Computed values

r2SCAN meta-GGA predicts that ZrWN2 (space group P-6) has a cell volume per atom of 12 Å³ per atom.